monoclinic HfO2 (110) twin boundary, La on Hf site, q = -1, areal solute density of 1 per 1.15 nm² by r²SCAN (remark: not checked against measurements; no finite-size charge correction) => solute binding energy at the most stable site relative to a substitutional site in bulk HfO2, negative if bound -0.86 eV